DFT (r2SCAN) gives a Cd dopant on an In site in InPdMg₅ in P4/mmm (1-in-4 replacement) an electronic DOS in a window of about ±0.4 eV centered on the Fermi energy of 0.347 states/eV per atom.
DFT (r2SCAN) gives ScMnSi in Pnma an electronic DOS in a window of about ±0.4 eV centered on the Fermi energy of 0.732 states/eV per atom, an electron spin polarization in an energy window around EF of -22.97 % and a largest atomic spin magnetic moment of 3.582 Bohr magnetons.
DFT-PBEsol gives Sn2Si5C in Pm an electronic DOS in a window of about ±0.4 eV centered on the Fermi energy of 0.173 states/eV per atom.
DFT (LDA) predicts that Ga₂FeZr₆ in P6̄2m (remark: doubtful: the average over energy may be far from the value at the Fermi level itself, and can even change the other way) has an electronic DOS in a window of about ±0.4 eV centered on the Fermi energy of 1.111 states/eV per atom.
TM predicts that a neutral native Te interstitial in TaHf₂Se₃Te₃ in P3m1 (36-atom simulation cell) (remark: doubtful: a reported test of magnetic order or of stability may not show what is said of it) has an electronic DOS in a window of about ±0.4 eV centered on the Fermi energy of 0.322 states/eV per atom.
hybrid DFT (HSE06) predicts that a neutral Zn antisite on the Al site in AlZn₃ in I4/mmm (32-atom simulation cell) has an electronic DOS in a window of about ±0.4 eV centered on the Fermi energy of 0.258 states/eV per atom.
DFT-PBEsol gives W substituting for Pt in PtCoO2 in R-3m (1 in 7) an electronic DOS in a window of about ±0.4 eV centered on the Fermi energy of 0.423 states/eV per atom, an electron spin polarization in an energy window around EF of 10.68 % and a total spin moment per cell of 1.299 Bohr magnetons.
DFT-PBEsol gives neutral N at an interstitial site in Sn₃PtSr₃ in P1̄ (28-atom simulation cell) an electronic DOS in a window of about ±0.4 eV centered on the Fermi energy of 0.443 states/eV per atom.
r²SCAN+rVV10 predicts that a Fe dopant on a Cr site in AlCr₆P in Pm3̄ (1-in-24 replacement) has an electronic DOS in a window of about ±0.4 eV centered on the Fermi energy of 0.705 states/eV per atom.
DFT (r2SCAN) gives Pb substituting for Bi in Sc4ZrNi2Bi in Fmmm (1 in 4) an electronic DOS in a window of about ±0.4 eV centered on the Fermi energy of 0.964 states/eV per atom.
DFT-PBEsol gives ordered LaSi₀.₈₇₅Ge₀.₁₂₅ in Cm an electronic DOS in a window of about ±0.4 eV centered on the Fermi energy of 0.815 states/eV per atom and a formation energy referenced to the Cmcm phases of LaGe and LaSi of 2.353 meV atom⁻¹.
r²SCAN+SOC predicts that Sr2Ir4InGe3 in P-4m2 has an electronic DOS in a window of about ±0.4 eV centered on the Fermi energy of 0.424 states/eV per atom.